We ran DFT-LDA on LaPd4Zn (space group Cmmm) and found that its electronic density of states near the Fermi level (within about 0.2 eV) is 0.383 states/eV per atom.
When a sheet of ordered SnSe0.75Te0.25 (both in-plane lattice constants changed by +2.25%) is calculated with hybrid DFT (HSE06), the ionisation energy is 4.9 eV.
When Cs2Mg2Zn6As3P3 (space group C2) (C2 order with 67% unlike pairs) is calculated with DFT (PBEsol), the formation energy is -0.4 eV/atom.
When PuTl3 (space group Pm-3m) (+4.5% (111) biaxial strain) is calculated with hybrid DFT (HSE06), the calculated electronic band gap is 0.0 eV.
We ran DFT (PBEsol) on V3Al (space group P6_3/mmc) (remark: doubtful: the average over energy may be far from the value at the Fermi level itself, and can even change the other way) and found that its electronic density of states near the Fermi level (within about 0.2 eV) is 1.574 states/eV per atom.
We ran hybrid DFT (HSE06) on cubic KTaO3 (+0.75% [110]/[001] shear strain) and found that its average nearest-neighbor distance is 2.158 Å, its shortest center-to-vertex distance in the Ta coordination polyhedron is 1.994 Å and its distance from tantalum to the furthest atom in its first coordination sphere is 1.994 Å.
When In5GaP4Sb2 (space group Pmm2) (-0.8% (010) biaxial strain) is calculated with DFT (r2SCAN), the strain energy is 1.382 meV per atom and the average in-plane stress (σxx + σyy)/2 (tensile > 0) is -0.982 GPa.
When Au5In2Sn2 (space group P-3m1) (under 0.5 GPa pressure) is calculated with DFT (PBEsol), the atomic volume is 21 A^3/atom.
When Hf2TaV3C4 (space group P-3m1) is calculated with optB86b-vdW, the electronic density of states near the Fermi level (within about 0.2 eV) is 0.508 states/eV per atom, the spin polarization near the Fermi level is 15.49 % and the maximum local spin moment is 0.811 μB.
When RbBe4As3 (space group P4/mmm) is calculated with DFT (r2SCAN), the compression modulus is 50 GPa.
When C23H11F5Te2S2 (space group P-1) is calculated with HSE06+D3(BJ), the formation energy is -0.1 eV/atom.
When MgBi2O6 (space group P-31m) is calculated with DFT (r2SCAN), the atomic volume is 13 A^3/atom.